With LAK, we obtain for Sc2BiSb (space group P4/mmm) (remark: doubtful: it includes the strain energy of another functional's geometry) a mixing energy relative to ScSb and ScBi in the Fm-3m structure of 5.194 meV per atom.